Simulation summary

PBEsol run on one Mn adatom on strained Cu(110) (εxx = εyy = +1.5%) (remark: not checked against measurements) finished: hopping diffusion barrier in the easiest direction = 0.152 eV, hopping diffusion barrier in the second easiest direction = 1.254 eV, barrier for exchange with a surface atom = 0.232 eV
r²SCAN run on Ga at the Σ5 (310)/[001] symmetric tilt GB in body-centred cubic Mo, substitutional at the most open Mo site, one solute per 0.78 nm² (remark: this method missed its lab check) finished: segregation energy from a substitutional site in bulk Mo (negative if bound) = -0.17 eV
HSE06 run on α-quartz silica, zirconium on the silicon site next to an oxygen interstitial, charge +1, spin 1/2, about C1 symmetry, nucleus: Si with 4 O at 1.60 to 1.63 Å, 4.16 Å from the atom with the most spin (remark: the isotropic part lacks core polarization) finished: principal ²⁹Si hyperfine value (smallest in size) = 0.12 MHz, principal ²⁹Si hyperfine value (middle in size) = 0.15 MHz, principal ²⁹Si hyperfine value (largest in size) = -0.53 MHz
HSE06 on r2SCAN geometries run on a-InGaZnO (In:Ga:Zn = 10:1:1), O atom (bonded to 3 In and 1 Ga; to 2 In and 1 Ga without the defect; 2.91 Å from the defect) at an O vacancy (charge +2; the missing O was bonded to 4 In; nearest metals In at 2.0 Å, In at 2.2 Å, In at 2.3 Å, In at 2.3 Å and Ga at 3.4 Å) (remark: such values missed their lab check; a learned potential made the glass) finished: quadrupole coupling C_Q of ¹⁷O = -4.03 MHz
HSE06 run on cubic magnesium oxide (MgO) (Fm3̄m), aluminum on the magnesium site next to titanium on the magnesium site, charge 0, spin 3/2, about C2v symmetry, nucleus: Al with 6 O at 1.91 to 1.99 Å, part of the defect, 3.0 Å from the atom with the most spin (remark: the isotropic part lacks core polarization) finished: isotropic ²⁷Al hyperfine coupling a = 22.3 MHz, axial ²⁷Al hyperfine coupling b (A∥ = a + 2b) = 0.56 MHz
RPBE run on S diffusion along the coincidence interface of Cu(111) with Al-terminated wurtzite AlN(0001), near-coincidence 13:9 cell, rotated through 13.9°, AlN layer under -2.2% and -2.2% in-plane strain (remark: the same calculation in r2SCAN missed its lab check; an idealized interface) finished: migration barrier of the pair of substitutional S and a vacancy on Cu sites (along [-101]) = 1.04 eV, migration barrier of the pair of substitutional S and a vacancy on Cu sites (along [1-21]) = 1.04 eV, migration barrier of the S interstitial or interstitialcy (along [-101]) = 0.46 eV, migration barrier of the S interstitial or interstitialcy (along [1-21]) = 0.46 eV
r²SCAN run on a-InGaZnO (In:Ga:Zn = 1:2:1), O atom (bonded to 2 Ga and 1 Zn; 3.21 Å from the defect) at an O vacancy holding two H (charge +2; as one H on metal and a hydroxyl; the missing O was bonded to 2 Ga and 1 Zn; nearest metals Ga at 1.6 Å, Zn at 2.7 Å, Ga at 2.8 Å, Ga at 2.8 Å and Ga at 3.1 Å) (remark: not checked against measurements; a learned potential made the glass; without the cell's charged background, about 0.2 eV higher per unit of positive charge; with the core hole its sign may differ) finished: initial-state O 1s binding-energy shift (relative to its element's mean in the defect-free film) = 0.31 eV, initial-state O 1s binding-energy shift (relative to the same atom without the defect) = 0.05 eV
PBEsol ΔSCF on r2SCAN geometries run on monoclinic gallium oxide, lithium on the gallium site next to zirconium on the gallium site, charge -1, on the Ga site with 6 O at 1.94 to 2.07 Å, atom: O with 1 Ga at 1.81 Å, 1 Zr at 1.94 Å and 1 Li at 2.14 Å, 1.9 Å from the defect (remark: such values missed their lab check) finished: core-level O 1s binding-energy shift (relative to the same site in the perfect crystal) = -0.71 eV, core-level O 1s binding-energy shift (relative to the mean over O's sites in the perfect crystal) = -0.93 eV
r²SCAN run on amorphous In-Zn oxide (In:Zn = 1:3), O atom (bonded to 2 In and 2 Zn; 3.25 Å from the defect) at an O vacancy (charge +2; the missing O was bonded to 1 In and 3 Zn; nearest metals Zn at 2.2 Å, Zn at 2.4 Å, Zn at 2.4 Å, In at 2.6 Å and Zn at 3.1 Å) (remark: such values missed their lab check; a learned potential made the glass) finished: quadrupole coupling C_Q of ¹⁷O = -2.78 MHz, field-gradient asymmetry η = 0.45
PBE0-D3(BJ)/SMD//B3LYP-D4 run on aqueous cleavage of the Si-O bond of Si(C₆H₅)(OH)₂-OSiH₃ (a cluster model of a low-k film or a silane's monolayer) by H₃PO₄, 3 additional explicit water molecules, 1 M etchant, associative pathway, not the lowest path found (remark: this method missed its lab check) finished: Gibbs energy barrier at 25 °C (largest rise from the reactants or any minimum reached first) = 77.4 kJ/mol
RPBE on rescaled r2SCAN geometries run on hexagonal titanium (Ti) (P6₃/mmc), isolated 1.39 nm thick (0001) slab, 6-atomic-layer-thick film (remark: functionals differ widely on its moments) finished: density of states at the Fermi level = 1.19 states/(eV atom)
HSE06 + transition-state theory with a kT/h prefactor run on O vacancy near the interface of SiO₂ on Si₀.₅Ge₀.₅(001) strained to Si, 5.7 Å into the amorphous SiO2 from interface 1, total charge 0, reaction: Si-Si + H2 → Si-H + H-Si (remark: one path at one site in one model; not checked against measurements) finished: log10 of the zero-point-corrected reverse rate per second (at 125 °C) = -30.5, log10 of the zero-point-corrected reverse rate per second (at 400 °C) = -12.5
HSE06 run on cubic indium aluminum arsenide (InAl₃As₄) (P4̄3m), ruthenium at an interstitial site, alloy with an ordered atomic arrangement (remark: a lower state may be missing; less sure for a partly filled d or f shell; a charge may not be stable; this method missed its lab check) finished: transition level above valence band (0/-2) = 2.02 eV, transition level below conduction band (0/-2) = 0.13 eV
RPBE on rescaled rev-vdW-DF2 geometries run on Ga in place of one Si atom in the top plane of the Ni/Si-terminated NiSi(010) surface, axes b < a < c (remark: the same calculation in rev-vdW-DF2 missed its lab check on pure metals) finished: substitution energy (Ga taken from gaseous GaH3 minus 3/2 H2, Si returned to solid Si) = -1.37 eV, segregation energy (from the like site 5.0 Å deep, negative if this site is favored) = -0.53 eV
ωB97M-V//ωB97X-D3(BJ) run on gas-phase dissociative ionization e⁻ + La(NHMe)3 → La(NHMe)2 + NHMe⁺ (rearranged) + 2 e⁻ (remark: not checked against measurements) finished: thermochemical threshold energy at 0 K = 9.69 eV
r²SCAN run on wurtzite-structure AlN containing 4.17 at.% boron and 4.17 at.% gadolinium relative to total cations, stress-free, one Al₄₄B₂Gd₂N₄₈ SQS, most favourable unconstrained ferroelectric reversal path identified in a cell of 48 f.u. (remark: not checked against measurements) finished: switching barrier = 72.0 meV per formula unit